| formula | case | method | remark | result |
|---|---|---|---|---|
| O interstitial at the CoSi₂(111)/3C-SiC(111) coincidence interface with both sides Si-terminated | interfacial solute density of one atom per 1.10 nm², 9:13 surface cells in coincidence at 13.9°, SiC side strained by 1.5% and 1.5% | DFT-r2SCAN | this method missed its lab check; an idealized interface, with no sites tried inside the SiC | Rice-Wang change in the work of separation per solute atom (negative if embrittling) (solute on the CoSi2 fracture surface) 0.50 eV; change in the work of separation per area (solute on the CoSi2 fracture surface) 0.07 J/m² |
| hafnium at the coincidence-lattice interface of molybdenum (110) with the nitrogen-terminated (111) face of TiN | interfacial solute density of one atom per 0.98 nm², 14:13 surface cells in coincidence at 0.8°, TiN side strained by 0.2% and -2.7% | DFT-r2SCAN | this method missed its lab check; an idealized interface, with no sites tried inside the TiN; the fracture surfaces are metastable | Rice-Wang change in the work of separation per solute atom (negative if embrittling) (solute on the Mo fracture surface) 0.55 eV; change in the work of separation per area (solute on the Mo fracture surface) 0.09 J/m² |
| Ti substituting for W at the coincidence interface of tetragonal WSi2(110) with Ta-terminated WC-type TaN(0001) | one solute atom per 0.71 nm², matched at 4:9 surface cells, rotated by 0.2°, TaN strained by 3.1% and 2.3% | RPBE | the same calculation in r2SCAN missed its lab check; an idealized interface, with no sites tried inside the TaN; the conductor would break within itself first | Rice-Wang change in the work of separation per solute atom (negative if embrittling) (solute on the WSi2 fracture surface) -0.46 eV |
| Mn in place of Si at the coincidence-lattice heterointerface of C54 TiSi₂(001) and Ti-terminated TiN(111) | solute density one per 1.38 nm², 7:19 coincidence cell, 4.2° rotation, TiN strained by -3.1% and -3.6%, cell setting with a shortest and c longest | DFT-PBEsol | the same calculation in r2SCAN missed its lab check; an idealized interface, with no sites tried inside the TiN; may depend strongly on the coverage; the host has moments that may be an artifact; the interface was relaxed in a higher electronic state; the conductor would break within itself first | Rice-Wang change in the work of separation per solute atom (negative if embrittling) (solute on the TiN fracture surface) 1.82 eV |
| Pt at the (11-21)[1-100] symmetric tilt grain boundary in hcp Ru | one solute atom per 0.84 nm² | RPBE | only its sign in r2SCAN was checked against measurements | Rice-Wang change in the work of separation per solute atom (negative if embrittling) (solute at its most stable site on either fracture surface) -0.76 eV |
| Cl at the coincidence interface of Cu(111) with two sheets of 2H-MoS2 | interfacial solute density of one atom per 1.04 nm², 19:12 surface cells in coincidence at 6.6°, MoS₂ side strained by -0.2% and -0.2% | rev-vdW-DF2 | the same calculation in r2SCAN missed its lab check; an idealized interface, with no sites tried inside the MoS2; includes a transfer of charge that parted faces wouldn't have | Rice-Wang change in the work of separation per solute atom (negative if embrittling) (solute on the MoS2 fracture surface) 0.32 eV |
| Sn at the coincidence interface of Ru(0001) with Ta-terminated WC-type TaN(0001) | one solute atom per 1.01 nm², matched at 16:13 surface cells, rotated by 13.9°, TaN strained by 2.2% and 2.2% | DFT-r2SCAN | this method missed its lab check; an idealized interface, with no sites tried inside the TaN; the host has moments that may be an artifact; the conductor would break within itself first | Rice-Wang change in the work of separation per solute atom (negative if embrittling) (solute on the Ru fracture surface) -2.08 eV; change in the work of separation per area (solute on the Ru fracture surface) -0.33 J/m² |
| Cu(Si) Σ11 (332)/[11̄0] symmetric tilt grain boundary, fcc Cu host with Si at the boundary | A = 1.20 nm² per solute | DFT-r2SCAN | only its sign was checked against measurements | Rice-Wang change in the work of separation per solute atom (negative if embrittling) (solute left where the cleavage finds it) -0.24 eV; change in the work of separation per area (solute left where the cleavage finds it) -0.03 J/m² |
| Ni replacing Si at the (131) twin boundary in C54-phase TiSi₂ | 0.73 nm² of boundary area per solute atom, cell axes in order of increasing length a, b, c | DFT-PBEsol | not checked against measurements | Rice-Wang change in the work of separation per solute atom (negative if embrittling) (solute at its most stable site on either fracture surface) 0.38 eV |
| W-for-Ni substitution at the coincidence-type interphase boundary between (110)-oriented NiAl and (0001)-oriented Ru | solute coverage 1 atom per 0.93 nm², 8:15 coincidence cell, 30° rotation, Ru strained -0.2% and -2.2% | DFT-PBEsol | the same calculation in r2SCAN missed its lab check; an idealized interface, with no sites tried inside the Ru; the conductor would break within itself first | Rice-Wang change in the work of separation per solute atom (negative if embrittling) (solute on the Ru fracture surface) 1.20 eV |
| Sn_W at the (211) twin boundary in C11b WSi₂ | A = 0.85 nm² per solute | DFT-r2SCAN | not checked against measurements | Rice-Wang change in the work of separation per solute atom (negative if embrittling) (solute at its most stable site on either fracture surface) -3.66 eV; change in the work of separation per area (solute at its most stable site on either fracture surface) -0.69 J/m²; free-surface segregation energy from a substitutional site in bulk WSi2 (negative if bound) (solute at its most stable site on either fracture surface) -6.10 eV |
| Zr segregated at the Σ3 (112)[11̄0] symmetric tilt grain boundary in fcc Al | A = 0.78 nm² per solute | DFT-PBEsol | only its sign in r2SCAN was checked against measurements; may depend on the cell's size | Rice-Wang change in the work of separation per solute atom (negative if embrittling) (solute at its most stable site on either fracture surface) 0.76 eV |
| Rh (fcc) sigma-9 (114)[11̄0] symmetric tilt boundary containing Ta | A = 1.23 nm² per solute | RPBE | only its sign in r2SCAN was checked against measurements; the fracture surfaces are metastable | Rice-Wang change in the work of separation per solute atom (negative if embrittling) (solute at its most stable site on either fracture surface) -0.20 eV |
| sigma-9 (221)[11̄0] symmetric tilt grain boundary in bcc Mo containing Ir | A = 0.89 nm² per solute | DFT-PBEsol | only its sign in r2SCAN was checked against measurements | Rice-Wang change in the work of separation per solute atom (negative if embrittling) (solute at its most stable site on either fracture surface) 0.62 eV |
| interstitial N at the Σ9 (221)[11̄0] symmetric tilt grain boundary in CsCl-type NiAl | A = 0.74 nm² per solute | DFT-r2SCAN | not checked against measurements; on the faces it's nearly two separate defects; may not be fully relaxed; the cut leaves faces that lie above the crystal's plain ones | Rice-Wang change in the work of separation per solute atom (negative if embrittling) (solute at its most stable site on either fracture surface) -1.05 eV; change in the work of separation per area (solute at its most stable site on either fracture surface) -0.23 J/m²; free-surface segregation energy from an interstitial site in bulk NiAl (negative if bound) (solute at its most stable site on either fracture surface) -2.41 eV |
| Ti in place of Ni at the NiAl(110) / TaN(0001) (WC-type, Ta-terminated) coincidence interface | interfacial solute density of one atom per 1.51 nm², 13:20 surface cells in coincidence at 16.1°, TaN side strained by 1.5% and -0.6% | DFT-PBEsol | the same calculation in r2SCAN missed its lab check; an idealized interface, with no sites tried inside the TaN; the conductor would break within itself first | Rice-Wang change in the work of separation per solute atom (negative if embrittling) (solute on the TaN fracture surface) 0.38 eV |
| Ta at the coincidence interface of Ir(111) with Ta-terminated WC-type TaN(0001) | one solute atom per 1.02 nm², matched at 16:13 surface cells, rotated by 13.9°, TaN strained by 2.7% and 2.7% | RPBE | the same calculation in r2SCAN missed its lab check; an idealized interface, with no sites tried inside the TaN; the conductor would break within itself first | Rice-Wang change in the work of separation per solute atom (negative if embrittling) (solute on the TaN fracture surface) 3.09 eV |
| Ti substituting for Si at the Σ9 (221)[1-10] symmetric tilt grain boundary in fluorite CoSi2 | one solute atom per 1.27 nm² | DFT-PBEsol | not checked against measurements | Rice-Wang change in the work of separation per solute atom (negative if embrittling) (solute left where the cleavage finds it) 1.62 eV |
| Rh-site P at the coincidence interface of RhAl(110) on O-terminated α-quartz SiO₂(0001) | interfacial solute density of one atom per 1.25 nm², 10:6 surface cells in coincidence at 0°, SiO₂ side strained by 0.9% and -1.1% | DFT-PBEsol | the same calculation in r2SCAN missed its lab check; an idealized interface, with no sites tried inside the SiO2; the partner has distorted; a lower, rearranged form isn't counted; the conductor would break within itself first; the fracture surfaces are metastable; the bare oxygen-rich face may have a lower form | Rice-Wang change in the work of separation per solute atom (negative if embrittling) (solute on the RhAl fracture surface) 1.92 eV |